First-principles data

1. gas-phase reaction SiCp(OMe)3 → SiCp(OMe)2 + OMe: a collision-limit estimate on ωB97M-V//PBE0-D3(BJ) (remark: not checked against measurements) upper limit of log10 k∞ (k∞ in s⁻¹) at 200 °C -36.8, upper limit of log10 k∞ (k∞ in s⁻¹) at 300 °C -26.9, upper limit of log10 k∞ (k∞ in s⁻¹) at 400 °C -20.0